First-principles data

Within PET-OMat-S (machine-learned potential), BiSb3Se3Te3 in R3m (remark: doubtful: it includes the strain energy of another functional's geometry) is found to have an enthalpy of formation of -0.19 eV per atom.